Calculated properties

Calculations on gaseous CoCl2(SMe2) (name: dichloro(dimethyl sulfide)cobalt) with G0W0@ωB97X-D3(BJ)//ωB97X-D3(BJ) (remark: not checked against measurements) yield a binding energy of occupied level 31 (counted from the highest, with levels of like energy grouped) of 26.4 eV.